We ran PET-OMAD-S (machine-learned potential) on In₅Bi₃ (space group I4/mcm, tetragonal) (-3% uniaxial strain along [110]) and found that its average volume per atom is 28 Å³/atom.

When Ru₃Pt (space group Imm2, orthorhombic) (+0.75% biaxial strain in the (001) plane) is calculated with r2SCAN, the average volume per atom is 14 Å³/atom.